{"formula": "amorphous Si3N4 with 4.3 NH2 and 4.3 NH per nm²", "case": "reaction N-H* + SiH3(NSi2H6) → N-SiH2(NSi2H6)* + H2, 1.16 nm² cell, gas at 10 Pa", "xc": "transition-state theory on rev-vdW-DF2//r²SCAN+rVV10", "remark": "this method missed its lab check on sticking probabilities; a lower path may exist; an unconfirmed saddle; its edge-sharing tetrahedra may be unusually reactive; one patch of a glass that a learned potential made; the slab has a lower form; with estimated vibrations", "log10 of the net rate per site in s⁻¹ at 150 °C, ignoring competing reactions": -5.5, "log10 of the net rate per site in s⁻¹ at 250 °C, ignoring competing reactions": -4.7, "log10 of the net rate per site in s⁻¹ at 350 °C, ignoring competing reactions": -4.1, "log10 of the net rate per site in s⁻¹ at 450 °C, ignoring competing reactions": -3.7}
{"formula": "amorphous SiO2 with 4.1 × 10¹⁴ F atoms/cm²", "case": "reaction SiMe3(NMe2) → SiMe3* + NMe2* (opening one of the surface's Si-O bonds; SiMe3(NMe2) = (dimethylamino)trimethylsilane), 1.45 nm² cell, gas at 10 Pa", "xc": "transition-state theory on rev-vdW-DF2//r²SCAN+rVV10", "remark": "this method missed its lab check on sticking probabilities; an unconfirmed saddle; one patch of a glass that a learned potential made; the slab has a lower form; with estimated vibrations", "log10 of the net rate per site in s⁻¹ at 150 °C, ignoring competing reactions": -10.2, "log10 of the net rate per site in s⁻¹ at 250 °C, ignoring competing reactions": -8.9, "log10 of the net rate per site in s⁻¹ at 350 °C, ignoring competing reactions": -8.0, "log10 of the net rate per site in s⁻¹ at 450 °C, ignoring competing reactions": -8.0}
{"formula": "W(110) (clean surface)", "case": "reaction [C2H5S]* + HfCl4 → Cl* + [C2H5S]HfCl3* at a full inhibitor layer of ethanethiol (bound by EtSH → C2H5S* + ½ H2; 6.1 per nm²), less one molecule per cell,, 1.48 nm² cell, gas at 10 Pa", "xc": "transition-state theory on optB88-vdW//r²SCAN+rVV10", "remark": "not checked against measurements; from a constrained structure, not a true saddle; the product can fall back, so it assumes a further step that takes 1 s; the separated products may be too high; the top may be a constrained point on the way into the layer; with estimated vibrations", "log10 of the net rate per site in s⁻¹ at 150 °C, ignoring competing reactions": -2.9, "log10 of the net rate per site in s⁻¹ at 250 °C, ignoring competing reactions": -4.9, "log10 of the net rate per site in s⁻¹ at 350 °C, ignoring competing reactions": -6.3}
{"formula": "amorphous HfO2 surface with an OH density of 6.7 nm⁻²", "case": "reaction O-[C4H12NSi]* + HfCp(NMe2)3 → O-Hf(C5H5)(NMe2)2* + [C4H12NSi]NMe2 (HfCp(NMe2)3 = (cyclopentadienyl)tris(dimethylamido)hafnium) at a full inhibitor layer of bis(dimethylamino)dimethylsilane (bound by SiMe2(NMe2)2 + H* → SiC4H12N* + C2H7N; 1.7 per nm²), 1.19 nm² cell, gas at 10 Pa", "xc": "transition-state theory on rev-vdW-DF2//r²SCAN+rVV10", "remark": "not checked against measurements; a higher saddle may lie on the way; an unconfirmed saddle; one patch of a glass that a learned potential made; other bonds change too; with estimated vibrations", "log10 of the net rate per site in s⁻¹ at 150 °C, ignoring competing reactions": -25.5, "log10 of the net rate per site in s⁻¹ at 250 °C, ignoring competing reactions": -22.0, "log10 of the net rate per site in s⁻¹ at 350 °C, ignoring competing reactions": -19.6}
{"formula": "amorphous Ta2O5 surface with an OH density of 4.7 nm⁻²", "case": "reaction O-[C4H12NSi]* + Hf(NMe2)4 → O-Hf(NMe2)3* + [C4H12NSi]NMe2 (Hf(NMe2)4 = tetrakis(dimethylamido)hafnium) at a full inhibitor layer of bis(dimethylamino)dimethylsilane (bound by SiMe2(NMe2)2 + H* → SiC4H12N* + C2H7N; 3.1 per nm²), less one molecule per cell,, 1.27 nm² cell, gas at 10 Pa", "xc": "transition-state theory on optB88-vdW//r²SCAN+rVV10", "remark": "not checked against measurements; from a constrained structure, not a true saddle; one patch of a glass that a learned potential made; other bonds change too; the slab has a lower form; the true top may be higher; with estimated vibrations", "log10 of the net rate per site in s⁻¹ at 150 °C, ignoring competing reactions": -14.2, "log10 of the net rate per site in s⁻¹ at 250 °C, ignoring competing reactions": -12.8, "log10 of the net rate per site in s⁻¹ at 350 °C, ignoring competing reactions": -11.8}
{"formula": "amorphous Al2O3 surface with an OH density of 7.2 nm⁻²", "case": "reaction HBpin → B(pin)* + H* (HBpin = pinacolborane), 1.11 nm² cell, gas at 10 Pa", "xc": "transition-state theory on HSE06-D3(BJ)//r²SCAN+rVV10", "remark": "r2SCAN+rVV10 missed its lab check on sticking probabilities; includes a surface proton's move; one patch of a glass that a learned potential made; the product can fall back, so it assumes a further step that takes 1 s; the product is barely a minimum; the slab has a lower form; with estimated vibrations", "log10 of the net rate per site in s⁻¹ at 150 °C, ignoring competing reactions": -10.2, "log10 of the net rate per site in s⁻¹ at 250 °C, ignoring competing reactions": -9.8, "log10 of the net rate per site in s⁻¹ at 350 °C, ignoring competing reactions": -10.6, "log10 of the net rate per site in s⁻¹ at 450 °C, ignoring competing reactions": -11.2}
{"formula": "bare TiN(100)", "case": "reaction WF6 → WF6* (between the inhibitors) at a full inhibitor layer of aniline (bound by aniline → C6H6N* + ½ H2; 4.5 per nm²), less one molecule per cell,, 1.78 nm² cell, gas at 10 Pa", "xc": "transition-state theory on optB88-vdW//r²SCAN+rVV10", "remark": "not checked against measurements; from a constrained structure, not a true saddle; the adsorbed precursor is ionized, so this holds only at about one per cell; the top may be a constrained point on the way into the layer; with estimated vibrations", "log10 of the net rate per site in s⁻¹ at 250 °C, ignoring competing reactions": 4.0, "log10 of the net rate per site in s⁻¹ at 400 °C, ignoring competing reactions": 3.2, "log10 of the net rate per site in s⁻¹ at 550 °C, ignoring competing reactions": 0.6}
{"formula": "Cu(111) (clean surface)", "case": "reaction HBpin → C6H12BO2* + H* (by C-H scission; HBpin = pinacolborane), 0.88 nm² cell, gas at 10 Pa", "xc": "transition-state theory on r²SCAN+rVV10", "remark": "this method missed its lab check on sticking probabilities; assumes that the H is carried off; with estimated vibrations", "log10 of the net rate per site in s⁻¹ at 150 °C, ignoring competing reactions": -6.7, "log10 of the net rate per site in s⁻¹ at 250 °C, ignoring competing reactions": -5.3, "log10 of the net rate per site in s⁻¹ at 350 °C, ignoring competing reactions": -4.3, "log10 of the net rate per site in s⁻¹ at 450 °C, ignoring competing reactions": -3.6}
{"formula": "Mo(110) (clean surface)", "case": "reaction [CHO2]* + MoCl5 → Cl* + [CHO2]MoCl4* at a full inhibitor layer of HCOOH (bound by HCOOH → CHO2* + ½ H2; 7.2 per nm²), 1.54 nm² cell, gas at 10 Pa", "xc": "transition-state theory on rev-vdW-DF2//r²SCAN+rVV10", "remark": "not checked against measurements; each molecule is taken to wait as the bound ion; from a constrained structure, not a true saddle; the adsorbed precursor is ionized, so this holds only at about one per cell; the constraint may raise the top; the product can fall back, so it assumes a further step that takes 1 s; with estimated vibrations", "log10 of the net rate per site in s⁻¹ at 250 °C, ignoring competing reactions": -8.5, "log10 of the net rate per site in s⁻¹ at 400 °C, ignoring competing reactions": -9.8, "log10 of the net rate per site in s⁻¹ at 550 °C, ignoring competing reactions": -10.5}
{"formula": "Co(0001) (clean surface)", "case": "reaction HfCl4 → HfCl4* (between the inhibitors) at a full inhibitor layer of (dimethylamino)trimethylsilane (bound by SiMe3(NMe2) → SiC5H14N* + ½ H2; 2.0 per nm²), 1.47 nm² cell, gas at 10 Pa", "xc": "transition-state theory on r²SCAN+rVV10", "remark": "not checked against measurements; from a constrained structure, not a true saddle; the inhibitors move aside, over an unknown barrier; the product can fall back, so it assumes a further step that takes 1 s; the top may be a constrained point on the way into the layer; with estimated vibrations", "log10 of the net rate per site in s⁻¹ at 150 °C, ignoring competing reactions": 4.1, "log10 of the net rate per site in s⁻¹ at 250 °C, ignoring competing reactions": 3.7, "log10 of the net rate per site in s⁻¹ at 350 °C, ignoring competing reactions": 2.7}
{"formula": "Mo native oxide, modeled as a-MoO3 with 4.1 OH/nm²", "case": "reaction Ru(EtCp)2 → C14H17Ru* + H* (by C-H scission; Ru(EtCp)2 = bis(ethylcyclopentadienyl)ruthenium), 1.46 nm² cell, gas at 10 Pa", "xc": "transition-state theory on HSE06-D3(BJ)//r²SCAN+rVV10", "remark": "r2SCAN+rVV10 missed its lab check on sticking probabilities; a by-product's leaving isn't counted; a lower path may exist; an electron probably moves on adsorption; its electronic state is in doubt; one patch of a glass that a learned potential made; the adsorbed molecule is an ion; the product can fall back, so it assumes a further step that takes 1 s; with estimated vibrations", "log10 of the net rate per site in s⁻¹ at 150 °C, ignoring competing reactions": -6.8, "log10 of the net rate per site in s⁻¹ at 250 °C, ignoring competing reactions": -3.2, "log10 of the net rate per site in s⁻¹ at 350 °C, ignoring competing reactions": -1.4, "log10 of the net rate per site in s⁻¹ at 450 °C, ignoring competing reactions": -1.7}
{"formula": "hydroxylated m-ZrO2(-111) slab carrying 4.5 bridging OH per nm²", "case": "reaction O-H* + Hf(NEtMe)4 → O-Hf(NEtMe)3* + HNEtMe (Hf(NEtMe)4 = tetrakis(ethylmethylamido)hafnium), 1.33 nm² cell, gas at 10 Pa", "xc": "transition-state theory on r²SCAN+rVV10", "remark": "this method missed its lab check on sticking probabilities; includes a rearrangement of the surface; with estimated vibrations", "log10 of the net rate per site in s⁻¹ at 150 °C, ignoring competing reactions": 4.1, "log10 of the net rate per site in s⁻¹ at 250 °C, ignoring competing reactions": 4.1, "log10 of the net rate per site in s⁻¹ at 350 °C, ignoring competing reactions": 4.0, "log10 of the net rate per site in s⁻¹ at 450 °C, ignoring competing reactions": 4.0}
{"formula": "Ru(0001) (clean surface)", "case": "reaction Hf(OtBu)4 → Hf(OtBu)3* + OtBu* (Hf(OtBu)4 = tetrakis(tert-butoxo)hafnium) at a full inhibitor layer of butylphosphonic acid (bound by BuPO3H2 → PC4H10O3* + ½ H2; 5.7 per nm²), 1.57 nm² cell, gas at 10 Pa", "xc": "transition-state theory on rev-vdW-DF2//r²SCAN+rVV10", "remark": "not checked against measurements; a surface atom is drawn up, over an unknown barrier; from a constrained structure, not a true saddle; the final products' energy is unknown; the reference layer relaxed to a lower form; with estimated vibrations", "log10 of the net rate per site in s⁻¹ at 150 °C, ignoring competing reactions": -83.2, "log10 of the net rate per site in s⁻¹ at 250 °C, ignoring competing reactions": -68.3, "log10 of the net rate per site in s⁻¹ at 350 °C, ignoring competing reactions": -58.2}
{"formula": "OH-covered Cu2O(100) (5.6 bridging OH per nm²), a model for native Cu oxide", "case": "reaction Ru(EtCp)2 → C14H17Ru* + H* (by C-H scission, and then H2O leaves to the gas; Ru(EtCp)2 = bis(ethylcyclopentadienyl)ruthenium) at a full inhibitor layer of bis(dimethylamino)dimethylsilane (bound by SiMe2(NMe2)2 + H* → SiC4H12N* + C2H7N; 1.4 per nm²), 1.43 nm² cell, gas at 10 Pa", "xc": "transition-state theory on HSE06-D3(BJ)//r²SCAN+rVV10", "remark": "not checked against measurements; with estimated vibrations", "log10 of the net rate per site in s⁻¹ at 150 °C, ignoring competing reactions": -11.7, "log10 of the net rate per site in s⁻¹ at 250 °C, ignoring competing reactions": -9.0, "log10 of the net rate per site in s⁻¹ at 350 °C, ignoring competing reactions": -7.3}